Compound & Case & Theory & Remark & Electromechanical coupling kt² [%] \\
\hline
wurtzite Al0.75Sc0.25N with 16.7% La on the cation sublattice & (0001) film, +1% biaxial strain, one Al28Sc12La8N48 SQS & r2SCAN & the same calculation in r2SCAN+rVV10 missed its lab check & 13.9 \\
wurtzite-phase Al0.83Sc0.17N in which 2.08% vacancies on the cation sublattice are compensated by 2.08% vacancies on the nitrogen sublattice & zero stress, one Al39Sc8N47 special quasirandom structure (SQS) & PBEsol & the same calculation in r2SCAN+rVV10 missed its lab check & 16.2 \\
In and Y co-doped wurtzite AlN (12.5% and 12.5% of cation sites, respectively) & zero stress, one Al36In6Y6N48 special quasirandom structure (SQS) & LDA & the same calculation in r2SCAN+rVV10 missed its lab check & 9.9 \\
wurtzite AlN with 8.33% La on the cation sublattice & (0001) film, -1% biaxial strain, one Al44La4N48 SQS & r2SCAN & the same calculation in r2SCAN+rVV10 missed its lab check & 4.4 \\
Hf-doped wurtzite Al0.75Sc0.25N with Hf on 6.25% of cation sites and charge-compensating vacancies on 2.08% of cation sites & (0001) film, -3% biaxial strain, one Al32Sc12Hf3N48 SQS & r2SCAN+rVV10 & this method missed its lab check & 10.1 \\
wurtzite GaN with 16.7% Lu on the cation sublattice & (0001) film, +3% biaxial strain, one Ga40Lu8N48 SQS & PBEsol & not checked against measurements & 11.5 \\
wurtzite AlN with Mg on 16.7% of the cation sites and Si on 16.7% of the cation sites & (0001) film at +1% biaxial strain, one quasi-random Al32Mg8Si8N48 cell & r2SCAN & the same calculation in r2SCAN+rVV10 missed its lab check & 8.5 \\
Si-doped wurtzite AlN with Si on 6.25% of cation sites and charge-compensating vacancies on 2.08% of cation sites & (0001) film, +2% biaxial strain, one Al44Si3N48 SQS & r2SCAN+rVV10 & this method missed its lab check & 11.8 \\